Computed values

We ran RPBE on Ti substituting for Co at the coincidence interface of Si-terminated CoSi2(111) with Ta-terminated WC-type TaN(0001) (one solute atom per 0.86 nm², matched at 7:12 surface cells, rotated by 10.9°, TaN strained by -2.2% and -2.2%) (remark: not checked against measurements; an idealized interface, with no sites tried inside the TaN) and found that its segregation energy from its most stable form, off the lattice sites beside an empty Co site, in bulk CoSi2 (negative if bound) (most stable site) is -0.78 eV.